Simulation summary

CaAuAgIn [F-43m], (110) surface, 9.8 Å film
functional: HSE06
remark: doubtful
DOS within ~0.2 eV of E<sub>F</sub>: 0.440 states/eV per atom

Li<sub>4</sub>SO<sub>3</sub>H<sub>4</sub> [Pm]
functional: AM05
electron band mass: 0.51 mₑ

Y3C [R-3m], (11-20) surface, 8.9 Å film
functional: HSE06
DOS within ~0.2 eV of E<sub>F</sub>: 0.680 states/eV per atom

Ca<sub>4</sub>IrZn [C2/c]
functional: GAM
DOS within ~0.4 eV of E<sub>F</sub>: 0.598 states/eV per atom